First-principles data

At the GFN1-xTB (tight binding) level, Al1 As2 Ga5 P4 (P3m1) shows a C44 of 30.20 GPa, a Voigt-Reuss-Hill Poisson ratio ν_VRH of 0.279, an empirically predicted hardness HV of 4.518 GPa, a longitudinal sound speed in the polycrystalline material of 5.088 km/s, a transverse sound velocity vt of the polycrystalline aggregate of 2.819 km/s and a Debye temperature ΘD from the average sound velocity of 324.7 K.

At the B1WC level, Br6 Sr1 Th1 (R-3) (-2% equibiaxial strain in (0001)) shows a computed minimum direct band gap of 5.541 eV.